| compound | symmetry | case | method | remark | result |
|---|---|---|---|---|---|
| rutile MgF2 | P42/mnm | Y on Mg's site | r²SCAN | - | d_min(Y–F), q = +1 2.14 Å; off-center displacement of Y (charge state +1) 0.01 Å |
| rhombohedral aluminum trifluoride | - | Y-for-Al substitution (Y_Al) | r²SCAN | - | d_min(Y–F), q = +1 2.09 Å; off-center displacement of Y (charge state +1) 0.08 Å; d_min(Y–F), q = 0 2.11 Å; off-center displacement of Y (charge state 0) 0.00 Å |
| fluorite calcium difluoride | - | Y-for-Ca substitution (Y_Ca) | r²SCAN | this charge state isn't settled | d_min(Y–F), q = 0 2.39 Å; off-center displacement of Y (charge state 0) 0.00 Å |